Task: estimate the DFT (PBEsol) result for rhombohedral NaRhSe₂ in R-3m, rhombohedral.
Answer: electron effective mass m* 0.25 mₑ

Task: estimate the r2SCAN meta-GGA result for monoclinic YS₂ (yttrium disulfide) in P2₁/c, monoclinic.
Answer: electron effective mass m* 0.39 mₑ

Q: What does DFT (PBEsol) give for cubic ordered Mg₂Sn₀.₅Ge₀.₅O₄ in F-43m, cubic?
A: The electron effective mass m* is 0.29 mₑ.

Q: What does HSEsol+SOC give for rhombohedral Y₂CBr₂ in R-3m, rhombohedral?
A: The electron effective mass m* is 0.52 mₑ.

Q: What does HSE06 hybrid DFT give for rhombohedral ordered Ca₂NBr₀.₅I₀.₅ in R-3m, rhombohedral?
A: The electron effective mass m* is 0.54 mₑ.

Q: What does r²SCAN+D3(BJ)-ATM give for a two-dimensional crystal of orthorhombic ScOBr (scandium oxybromide) in Pmmn, orthorhombic (1 layer)?
A: The electron effective mass m* is 1.11 mₑ.

Task: estimate the r²SCAN+rVV10 result for a sheet of Sn2S3Se in P-1 (1 layer).
Answer: electron effective mass m* 0.35 mₑ

Q: What does HISS+SOC give for a two-dimensional crystal of orthorhombic ordered GaTe₀.₅Se₀.₅ in Pnma, orthorhombic (2 layers) (remark: doubtful: the result may have an error that comes from the set-up or the analysis)?
A: The electron effective mass m* is 0.22 mₑ.

Task: estimate the r²SCAN+D3(BJ) result for a two-dimensional crystal of monoclinic ordered WS₁.₄Se₀.₆ in Cm, monoclinic (2 layers).
Answer: electron effective mass m* 0.31 mₑ

Q: What does vdW-DF-cx give for tetragonal Cs₂HfBrCl₄I in I4mm, tetragonal (remark: doubtful)?
A: The electron effective mass m* is 1.63 mₑ.

Q: What does DFT (PBEsol) give for Rb3RhClF5 in Cm (remark: doubtful)?
A: The electron effective mass m* is 4.35 mₑ.

Task: estimate the r2SCAN meta-GGA result for monoclinic LaY₃O₆ in Cm, monoclinic (remark: doubtful).
Answer: electron effective mass m* 1.12 mₑ

Task: estimate the LAK result for tetragonal Mg₂AgGaS₄ in I-42m, tetragonal.
Answer: electron effective mass m* 0.27 mₑ

Task: estimate the HSE06 hybrid DFT result for trigonal InGa₃Al₂N₆ in P31m, trigonal.
Answer: electron effective mass m* 0.23 mₑ

Task: estimate the r2SCAN meta-GGA result for monoclinic ordered Mg₀.₇₅Zn₀.₂₅CN₂ in C2, monoclinic.
Answer: electron effective mass m* 0.74 mₑ

Task: estimate the DFT (PBEsol) result for NaCrSe2 in R3m.
Answer: electron effective mass m* 0.35 mₑ